{"compound": "rutile SnO2", "space_group": "P42/mnm", "system": "Os at the Sn position (Os_{Sn}), charge +1, spin 3/2, about D2h symmetry, nucleus: O with 1 Os at 1.98 Å and 2 Sn at 2.12 Å, 1.98 Å from the atom with the most spin, mean of 2 alike", "method": "DD-PBE0 on HSE06 geometries", "a_iso(¹⁷O) [MHz]": -1.23, "anisotropic part b of the ¹⁷O hyperfine interaction (A∥ = a_iso + 2b) [MHz]": -3.81, "¹⁷O nuclear quadrupole coupling e²Qq/h [MHz]": 6.38, "local spin population from Voronoi analysis [electrons]": 0.108}
{"compound": "clean InN(10-10)", "system": "reaction Ga(CH3)3(g) → Ga(CH3)2* + CH3* (dissociative adsorption; Ga(CH3)2 goes to the N atom and CH3 to the In atom) at two top atoms that face each other across a trough (bare In and bare N), 1.61 nm² cell", "method": "HSE06-D3(BJ)//r2SCAN+rVV10", "remark": "not checked against measurements", "adsorption energy of the reactant before it reacts (negative values mean binding) [eV]": -2.03, "reaction energy relative to the separated reactants [eV]": -2.24}
{"compound": "wurtzite AlN", "space_group": "P63mc", "system": "Ni on Al's site, charge 0, spin 3/2, about C3v symmetry, nucleus: Ni with 4 N at 1.93 to 1.95 Å, part of the defect and with the most spin", "method": "PBEsol on HSE06 geometries", "local spin population from Voronoi analysis [electrons]": 1.711}
{"compound": "monoclinic ZrO2", "space_group": "P21/c", "system": "Mn at the Zr position (Mn_{Zr}), charge +1, spin 2, about C1 symmetry, nucleus: Mn with 6 O at 1.83 to 2.05 Å, part of the defect and with the most spin", "method": "HSE06", "local spin population from Voronoi analysis [electrons]": 2.993, "s-orbital spin population in the atom's PAW sphere [electrons]": 0.016, "atomic p spin population ρp (PAW sphere) [electrons]": 0.024, "d-projected spin magnetization within the atom's PAW sphere [electrons]": 2.945}
{"compound": "a-InZnO (In:Zn = 2:1)", "system": "In atom (bonded to 6 O; 3.32 Å from the defect) at interstitial H (charge -1; as H on metal; nearest metals Zn at 2.0 Å, In at 2.0 Å, Zn at 2.0 Å, Zn at 2.3 Å and Zn at 3.1 Å)", "method": "r2SCAN", "remark": "not checked against measurements; a learned potential made the glass; it may ionize in a larger cell; usually not the lowest form at this charge; without the cell's charged background, about 0.2 eV higher per unit of positive charge; with the core hole its sign may differ", "In 1s binding energy shift in the initial-state approximation, relative to the In mean in the pristine film [eV]": -0.29, "initial-state ΔBE(In 1s) vs. the same atom without the defect [eV]": 0.06}
{"compound": "Te-substituted 2H-MoS2 (P63/mmc, 6.25% of the S sublattice, 2.3×10²¹ dopants/cm³)", "system": "bulk layered crystal, periodic array of neutral dopants, at the undoped r2SCAN+rVV10 lattice, no spin-orbit coupling", "method": "LAK on r2SCAN+rVV10 geometries", "remark": "not checked against measurements", "number of free charge carriers in the host bands per impurity atom": 0.00}
{"compound": "WCl6 (g) + 3 HCOOH (g) = W (s) + 3 CO2 (g) + 6 HCl (g)", "method": "rev-vdW-DF2", "remark": "this method missed its lab check, putting depositions too far uphill", "electronic energy of reaction [eV]": 1.32, "ΔG at 200 °C with each gas at 1 bar [eV]": -2.40, "ΔG at 300 °C with each gas at 1 bar [eV]": -3.05, "ΔG at 400 °C with each gas at 1 bar [eV]": -3.71}
{"compound": "parallel bilayer GaSe with AbbA BccB stacking", "system": "under a vertical pressure of 4 GPa, sites lettered from the bottom, anions in capitals", "method": "r2SCAN+rVV10", "remark": "not checked against measurements", "VBM energy at 0.14 of the way from Γ to K, with the vacuum level above the slab set to zero [eV]": -5.483, "contribution of layer 1 from the bottom to the valence band maximum [%]": 49, "contribution of layer 2 from the bottom to the valence band maximum [%]": 51, "energy of the conduction band bottom at the zone centre with the top-side vacuum level set to zero [eV]": -3.699, "wavefunction weight on layer 1 from the bottom at the conduction band edge Ec [%]": 50, "wavefunction weight on layer 2 from the bottom at the conduction band edge Ec [%]": 50}
{"compound": "La-doped polar orthorhombic Hf0.5Zr0.5O2 (Pca2₁) with La on 12.5% of cation sites and charge-compensating vacancies on 3.12% of O sites", "system": "(001) film at 0% biaxial strain, one quasi-random Hf14Zr14La4O62 cell, uniform polarization reversal with oxygen crossing the cation planes, through Pbcm", "method": "r2SCAN", "remark": "not checked against measurements; includes an atom's hop to another site", "energy barrier for polarization reversal [meV per formula unit]": 181.1, "E_reversed − E_initial (dopants fixed in place) [meV per formula unit]": 53.6, "c-axis spontaneous polarization, half the polarization change on switching [μC cm⁻²]": 74.2}
{"compound": "amorphous oxide with a metal composition of In:Ga:Zn = 2:1:2", "system": "O atom (bonded to 1 In and 3 Zn at 2.00 to 2.19 Å), defect-free, quenched sample 7", "method": "HSE06 on r2SCAN geometries", "remark": "such values missed their lab check; a learned potential made the glass", "NQCC C_Q for ¹⁷O [MHz]": -2.74}
{"compound": "amorphous oxide with a metal composition of In:Ga:Zn = 4:1:1", "system": "O atom (bonded to 4 In; 3.23 Å from the defect) at an O vacancy (charge 0; the missing O was bonded to 4 In; nearest metals In at 1.9 Å, In at 2.2 Å, In at 2.3 Å, In at 2.7 Å and In at 3.9 Å)", "method": "LAK on r2SCAN geometries", "remark": "such values missed their lab check; a learned potential made the glass", "NQCC C_Q for ¹⁷O [MHz]": 1.38}
{"compound": "Zn_Al defect near the interface between amorphous Al2O3 and the amorphous InGa3Zn2O8 beneath it", "system": "1.3 Å into the amorphous Al2O3 from interface 2, at a site bonded to 4 O", "method": "HSE06", "remark": "one site in one model; involves a charge at which the stack's own anions bond to each other; a charge may be bound only by the small cell; this method missed its lab check", "effective U for charge state 0 [eV]": 0.12}